AuBe5-type Ni5Zr (space group F-43m); r²SCAN; maximum local magnetic moment: 0.70 Bohr magnetons; magnetisation μ_0M: 0.247 T; magnitude of the spin polarization at the Fermi level: 61 %; E(lowest non-FM order) − E(FM): 63 meV per magnetic atom
ZrHfCN (space group R3m); r²SCAN; bulk modulus K: 255 GPa
LaSiTe3 (space group P21/c); r²SCAN+rVV10; magnetization M: 0.00 μB per atom
LiHC2O2 (space group P-1); HSE06; calculated VBM–CBM gap: 4.52 eV